Calculated properties

crystal & theory & remark & result \\
\hline
fcc Au(111) grown on SnSe(100) [Pnma] & r2SCAN+rVV10 & this method failed a lab check: work of separation & work of separation 0.913 J/m² \\
Ni2Si–CdZnTe2(110) interface & r2SCAN & - & interface energy 1.41 J/m² \\
LuZr on ZrO2 & r2SCAN & a learned potential made the glass & work function of the parted electrode 3.18 eV; unrelaxed work of separation 4.52 J/m² \\
cubic K2O(110)/tetragonal CuGaS2(110) & r2SCAN+rVV10 with HSE06 band edges & - & valence offset (film less substrate) -0.381 eV; conduction offset (film less substrate) 0.650 eV \\